First-principles data

Task: estimate the r²SCAN result for HoAgPb intermetallic (P63mc, #186).
Answer: EFG tensor eigenvalue V_zz for Ag 0.68 ×10²¹ V/m², asymmetry parameter η of the Ag EFG tensor 0.00, EFG tensor eigenvalue V_zz for Pb 11.9 ×10²¹ V/m² and asymmetry parameter η of the Pb EFG tensor 0.00

Task: estimate the r²SCAN result for Y2Ni3CuAs4 (P-4m2).
Answer: EFG tensor eigenvalue V_zz for Y -0.63 ×10²¹ V/m², asymmetry parameter η of the Y EFG tensor 0.74, EFG tensor eigenvalue V_zz for Cu 0.27 ×10²¹ V/m², asymmetry parameter η of the Cu EFG tensor 0.00, Cu NQCC (absolute value) 1.43 MHz and highest-frequency Cu NQR line 0.714 MHz

Task: estimate the r2SCAN+U result for the calcium iron oxide CaFe3O5 (Cmcm, #63).
Answer: EFG tensor eigenvalue V_zz for Ca 2.64 ×10²¹ V/m², asymmetry parameter η of the Ca EFG tensor 0.14, Ca NQCC (absolute value) 2.60 MHz and highest-frequency Ca NQR line 0.556 MHz

Task: estimate the r²SCAN result for K4Al3Si3O12Cl sodalite.
Answer: EFG tensor eigenvalue V_zz for K 0.56 ×10²¹ V/m², asymmetry parameter η of the K EFG tensor 0.00, K NQCC (absolute value) 0.812 MHz, highest-frequency K NQR line 0.406 MHz, EFG tensor eigenvalue V_zz for Al -0.32 ×10²¹ V/m² and asymmetry parameter η of the Al EFG tensor 0.00

Q: What does r2SCAN+rVV10 give for Y6ZnTe3Se2 (C2/m)?
A: The EFG tensor eigenvalue V_zz for Zn is 0.60 ×10²¹ V/m², the asymmetry parameter η of the Zn EFG tensor is 0.74, the Zn NQCC (absolute value) is 1.78 MHz, the highest-frequency Zn NQR line is 0.492 MHz, the EFG tensor eigenvalue V_zz for Se is -0.36 ×10²¹ V/m² and the asymmetry parameter η of the Se EFG tensor is 0.77.

Task: estimate the r²SCAN result for SrMg2Au2Ga2 (R-3m).
Answer: EFG tensor eigenvalue V_zz for Sr -0.82 ×10²¹ V/m², asymmetry parameter η of the Sr EFG tensor 0.00, Sr NQCC (absolute value) 6.05 MHz, highest-frequency Sr NQR line 1.01 MHz, EFG tensor eigenvalue V_zz for Mg 0.24 ×10²¹ V/m² and asymmetry parameter η of the Mg EFG tensor 0.00

Task: estimate the r²SCAN result for the niobium molybdenum carbide NbMoC (Fdd2, #43).
Answer: EFG tensor eigenvalue V_zz for Nb -7.61 ×10²¹ V/m², asymmetry parameter η of the Nb EFG tensor 0.64, Nb NQCC (absolute value) 58.9 MHz, highest-frequency Nb NQR line 9.48 MHz, EFG tensor eigenvalue V_zz for Mo -5.95 ×10²¹ V/m² and asymmetry parameter η of the Mo EFG tensor 0.58

Q: What does r²SCAN give for SrIn2S4 (strontium thioindate) (Cmcm, #63)?
A: The EFG tensor eigenvalue V_zz for Sr is 4.33 ×10²¹ V/m², the asymmetry parameter η of the Sr EFG tensor is 0.41, the Sr NQCC (absolute value) is 31.9 MHz, the highest-frequency Sr NQR line is 5.25 MHz, the EFG tensor eigenvalue V_zz for In is -13.4 ×10²¹ V/m² and the asymmetry parameter η of the In EFG tensor is 0.13.